DFT results

Ba$_{6}$IrF (R$\bar{3}$, no. 148); r2SCAN meta-GGA; formation energy -0.83 eV/atom